formula	theory	remark	separation energy [J m⁻²]
Σ29 (730)[001] symmetric tilt grain boundary in bcc Ta	DFT (r2SCAN)	not checked against measurements	3.83